Calculated properties

Cs1 Hg1 in P-1 by r²SCAN → a-axis lattice constant 7.294 Å, lattice parameter b 7.598 Å, lattice parameter c 7.688 Å
ordered AlAs0.2Sb0.8 in Imm2 by r²SCAN → a-axis lattice constant 4.300 Å, lattice parameter b 21.50 Å, lattice parameter c 6.066 Å